the aqueous oxidation of the Ge-Si bond of Ge(SiH3)(OH)F-SiH3 (a cluster model of SiGe) by H2O2, 3 further explicit waters, etchant at 1 mol/L, multistep oxidation
functional: PBE0-D3(BJ)/SMD//B3LYP-D4
remark: this method missed its lab check; in ωB97M-V/SMD it lies below a neighboring minimum, so is no barrier from that side
ΔG(TS2, Ge–Si cleavage + 2 H transfers) vs. separated reactants at 25 °C: 58.1 kJ/mol

rupture of the Si–Br bond of the post-halogen-etch silicon model cluster Si(SiH3)3–Br by HF(aq), 1 further explicit water, etchant at 1 mol/L, associative path
functional: PBE0-D3(BJ)/SMD//B3LYP-D4
remark: this method missed its lab check; no saddle was found, so a constrained structure stands in for it; in ωB97M-V/SMD it lies below a neighboring minimum, so is no barrier from that side
Gibbs free energy of TS2 (Si–Br bond cleavage) relative to the separated reactants at 25 °C: 37.5 kJ/mol